1. interstitial carbon near the interfaces of SiO₂ with the two polar faces of 4H-SiC (model 3), 0.6 Å into the amorphous SiO2 from interface 2, the C face, (000-1), of 4H-SiC against SiO2, bonded to 1 C + 1 O at charge +2, bonded to 1 C + 1 H + 2 Si at charge -2: r²SCAN (remark: one site in one model; includes a wider rearrangement of the stack; the defect moves or rebonds away from this site; not converged with the cell's size; the same calculation in HSE06 missed its lab check) transition level above valence band of 4H-SiC (+1/0) 0.58 eV
2. amorphous Ga-Zn-O with Ga:Zn = 5:1, O atom (bonded to 3 Ga; 3.11 Å from the defect) at an O vacancy (charge 0; the missing O was bonded to 3 Ga; nearest metals Ga at 1.5 Å, Ga at 1.6 Å, Ga at 2.2 Å, Ga at 3.1 Å and Zn at 3.5 Å): r²SCAN (remark: not checked against measurements; a learned potential made the glass; with the core hole its sign may differ) initial-state O 1s binding-energy shift (relative to its element's mean in the defect-free film) 0.12 eV, initial-state O 1s binding-energy shift (relative to the same atom without the defect) 0.20 eV
3. Sc in place of one Ti atom in the top plane of the Ti(0001) surface: RPBE on rescaled rev-vdW-DF2 geometries (remark: the same calculation in rev-vdW-DF2 missed its lab check on pure metals; magnetic, but relaxed without spin) substitution energy (Sc taken from solid Sc, Ti returned to solid Ti) -0.30 eV, segregation energy (from the like site 4.5 Å deep, negative if this site is favored) -0.54 eV
4. initially bare c-TaN(100), with 7.8 N per nm² each exchanged for 2 O, removal of one surface atom as TaO2(g), periodic surface cell, 0.77 nm² in area: rev-vdW-DF2//r2SCAN+rVV10 (remark: not checked against measurements; a rebuilt layer, which a real surface needn't reach; an upper bound; r2SCAN+rVV10's magnetism here may be an artefact; the slab may be too thin; the starting surface has a lower form) removal energy (at the easiest site found, with any ligands taken from the surface) 8.07 eV